formula; system; method; remark; Ru-O distance in the transition state (breaking bond) [Å]; magnitude of the transition state's imaginary frequency (rigid slab) [cm-1]; net Bader charge on the adsorbate in the transition state [e]; zero-point correction to the forward barrier [eV]
reaction RuO4* → RuO3* + O* on Al-terminated RuAl(100) precovered with 2.8 CH3 per nm²; slab cell with a surface area of 1.07 nm²; rev-vdW-DF2; the barrier may be too high, as the path starts above the reactants' lowest state; 2.29; 106; -5.24; -0.06
the reaction Ru(OH)* → Ru* + OH* on Ru/Si-terminated CsCl-type RuSi(110); -; rev-vdW-DF2; the surface itself rearranges; 2.91; 94; -1.38; -0.01
the reaction Ru(CF3C(O)CC(CF3)O)(hfac)* → Ru(hfac)* + CF3C(O)CC(CF3)O* on Ru(0001); hfac: hexafluoroacetylacetonate; rev-vdW-DF2; "the barrier may be too low, as DFT didn't follow the whole path; DFT didn't follow the whole path"; 3.10; 22; -2.13; -0.08